First-principles data

rev-vdW-DF2 run on bare (0001) surface of α-Al2O3, ordered monolayer of the thiol C6H5F9S (R-SH → RS* + H*, R = 1H,1H,2H,2H-perfluorohexyl, H* on a surface anion), Γ = 3.41 molecules nm⁻², 2/cell (remark: this kind of calculation missed its lab check; such tilts were far too large) finished: average tail tilt angle from the surface normal = 47.5 °
rev-vdW-DF2 run on unmodified HfO2(-111) in the monoclinic phase, ordered monolayer of the thiol C18H38S (R-SH → RS* + H*, R = octadecyl, H* on a surface anion), Γ = 4.58 molecules nm⁻², 2/cell (remark: this kind of calculation missed its lab check; such tilts were far too large; protons moved, so the layer isn't quite the equation's product) finished: average tail tilt angle from the surface normal = 41 °
rev-vdW-DF2 run on bare (110)-oriented tungsten surface, ordered monolayer of the thiol C6H6S (R-SH → RS* + ½ H2, R = phenyl), Γ = 4.04 molecules nm⁻², 2/cell (remark: this kind of calculation missed its lab check; such tilts were far too large) finished: average tail tilt angle from the surface normal = 18.5 °
rev-vdW-DF2 run on bare Cu(100), ordered monolayer of the thiol C12H10S (R-SH → RS* + ½ H2, R = biphenyl-4-yl), 3.94 molecules per nm², 2 per cell (remark: this kind of calculation missed its lab check; without the metal adatoms that real thiolates bind; such tilts were far too large) finished: average tail tilt angle from the surface normal = 17.5 °
rev-vdW-DF2 run on H:Si(100)-(2×1) with one Si–H bond per dimer atom, ordered monolayer of the alkene C13H24 (Si-H* + R-CH=CH2 → Si-CH2CH2R*, R = undec-10-enyl), Γ = 3.38 molecules nm⁻², 2/cell (remark: this kind of calculation missed its lab check; such tilts were far too large) finished: average tail tilt angle from the surface normal = 57 °
rev-vdW-DF2 run on bare (0001)-oriented ruthenium surface, ordered monolayer of the phosphonic acid C11H26NO3P (R-PO(OH)2 → RPO3H* + ½ H2, R = 11-aminoundecyl), Γ = 4.54 molecules nm⁻², 2/cell (remark: this kind of calculation missed its lab check; such tilts were far too large) finished: average tail tilt angle from the surface normal = 39.5 °
rev-vdW-DF2 run on bare (101) surface of anatase TiO2, ordered monolayer of the sulfonic acid C8H18O3S (R-SO3H → RSO3* + H*, R = octyl, H* on a surface anion), Γ = 3.45 molecules nm⁻², 2/cell (remark: this kind of calculation missed its lab check; such tilts were far too large) finished: average tail tilt angle from the surface normal = 50.5 °
rev-vdW-DF2 run on bare (111)-oriented silver surface, ordered monolayer of the carboxylic acid C9H18O2 (R-COOH → RCOO* + ½ H2, R = octyl), Γ = 3.97 molecules nm⁻², 2/cell (remark: this kind of calculation missed its lab check; such tilts were far too large) finished: average tail tilt angle from the surface normal = 46 °